Calculated properties

Formula & Space group & Case & Functional & Average volume per atom [Å³/atom] \\
\hline
Al1 Ga2 N1 P2 & No. 156 & +2% biaxial strain parallel to (0001) & PET-OMAD-S+D3(BJ) (machine-learned potential) & 17 \\